| Crystal | System | Functional | Remark | a lattice parameter [Å] | Lattice parameter c [Å] |
|---|---|---|---|---|---|
| layered hexagonal AlN, held flat, with Zr substituted on 6.25% of cation sites and 2.08% of cation sites left vacant for charge compensation | clamped to the wurtzite phase's (0001) plane at +3% biaxial strain, one quasi-random Al44Zr3N48 cell | r²SCAN+rVV10 | not checked against measurements | 3.243 | 4.287 |